According to r2SCAN+SOC, the (010) facet of MoIr5 [C2/m] (7.7 Å film) has a density of states within about 0.2 eV of the Fermi level of 1.028 states/eV per atom.

According to MACE-MPA-0 (machine-learned potential), MgAuIn [F-43m] has a bulk modulus of 52 GPa.

According to r²SCAN, the (100) surface of epsilon1-Cu3Ge [Pmmn] (8.3 Å film) has a mean distance to the nearest neighbour of 2.545 Å, a distance between the film's outermost nuclei of 6.455 Å and a shortest distance between two atoms of 2.510 Å.

According to HISS, BaAu3Tl3 [Pmmn] has a density of states within about 0.4 eV of the Fermi level of 0.343 states/eV per atom.

According to GGA-PBEsol, a neutral barium vacancy defect (v_Ba) in Ba2Sr7 [P-3m1] (36-atom cell, Ba-rich) has a formation energy of 0.92 eV.

According to HSEsol, the (100) facet of CaFeNiAs2 [I-4m2] (7.9 Å film) (remark: not the ground state; doubtful: it includes the strain energy of another functional's geometry) has a surface energy of 1.02 J/m2.

At the r²SCAN level, a chlorine dopant on a carbon site (Cl_C) (site 1 of 2) in Ti8C4N3O [R-3m] (1 in 8) shows a lattice constant a of 6.116 Å, a lattice constant c of 14.99 Å, a mean distance from the doped site to its 6 nearest neighbours of 2.332 Å and a change in volume per atom of 2.901 %.

According to r2SCAN+SOC, the (110) facet of BaYIn2 [P4/mmm] (13.8 Å film) has a work function of 3.12 eV.

According to r²SCAN, a chlorine dopant on a selenium site (Cl_Se) (site 2 of 2) in Na2PdSe2 [Cmc21] (12.5% Cl) (remark: doubtful) has a net spin moment of the cell of 0.333 μB and a largest spin moment on one atom of 0.108 μB.

At the HSE level, AgZnInTe3 [Cm] shows a volume of 32.3 Å³/atom.

According to TM, a neutral Zr vacancy in ZrMoSeTe3 [P3m1] (24-atom cell) has a density of states within about 0.4 eV of the Fermi level of 0.180 states/eV per atom.

According to PET-MAD-S 1.6 (machine-learned potential), Fr3Ag3Sb2 [R-3m] has a shear modulus (Hill average) of 4.63 GPa, a Young's modulus (Hill average) of 12.64 GPa, an elastic constant C11 of 22.98 GPa, an elastic constant C12 of 9.93 GPa, an elastic constant C13 of 10.94 GPa and an elastic constant C33 of 32.81 GPa.

At the r²SCAN level, a copper dopant on a nickel site (Cu_Ni) in Rh2NiSn [Fm-3m] (1 in 8) (remark: doubtful: the cells may be in different spin or electronic states, so their differences needn't come from the stated change) shows a substitution energy of -0.69 eV.

According to HISS, the (100) facet of In4GeS3 [Pmmn] (8.3 Å film) has a calculated band gap of 0.00 eV.

At the SevenNet-0 (machine-learned potential) level, a neutral arsenic self-interstitial (As_i) in In2Ga5PAs6 [R3m] (42-atom cell, from the pure elements) shows a formation energy of 1.82 eV.

According to r2SCAN+D4, a neutral krypton interstitial defect (Kr_i) in Fr2LiInCl6 [Fm-3m] (40-atom cell, from the pure elements) has a formation energy of 2.90 eV.